- anatase titania, substitutional Y on the Ti site neighboring substitutional Mg on the Ti site, in its lowest form at each charge: HSE06 (remark: not checked against measurements) change in defect formation energy at -1.5% volumetric strain under hydrostatic deformation, charge state -1, Fermi level at the VBM 391 meV, change in defect formation energy at -2% biaxial strain in the (001) plane for charge state -1, with the Fermi level at the VBM 319 meV, change in defect formation energy at -1% strain under uniaxial stress along [100] for charge state -1, most favorable orientation, Fermi level at the VBM 63 meV
- amorphous In-Ga oxide (In:Ga = 2:1), O atom (bonded to 3 In; 3.12 Å from the defect) at an O vacancy (charge +2; the missing O was bonded to 2 In and 1 Ga; nearest metals Ga at 2.6 Å, In at 2.6 Å, In at 2.8 Å, In at 3.2 Å and In at 3.4 Å): LAK on r2SCAN geometries (remark: such values missed their lab check; a learned potential made the glass; includes a lasting rearrangement of the glass) C_Q (e²qQ/h) of ¹⁷O 5.49 MHz